[DFT-HSE06] 4H-silicon carbide, Mg_Si-Mg_Si associate, 4H polytype, charge +1, spin 5/2, on the hexagonal site of Si and the quasi-cubic site of Si, about Cs symmetry, nucleus: C with 3 Si at 1.84 to 1.86 Å and 1 Mg at 2.11 Å, 3.46 Å from the atom with the most spin, mean of 2 alike: smallest-magnitude principal component of the carbon-13 HFC tensor = -0.65 MHz, intermediate-magnitude principal value of the ¹³C hyperfine tensor = -1.12 MHz, A(¹³C) principal value (largest in magnitude) = 25.2 MHz, core contribution to A_iso(¹³C) = -10.4 MHz
[DFT-HSE06] C [Fd-3m], Ge on C's site next to interstitial C, charge -1, spin 1/2, about Cs symmetry, nucleus: C with 4 C at 1.44 to 1.60 Å, 2.26 Å from the atom with the most spin, mean of 2 alike: smallest-magnitude principal component of the carbon-13 HFC tensor = 29.4 MHz, intermediate-magnitude principal value of the ¹³C hyperfine tensor = 30.0 MHz, A(¹³C) principal value (largest in magnitude) = 39.9 MHz, core contribution to A_iso(¹³C) = -2.57 MHz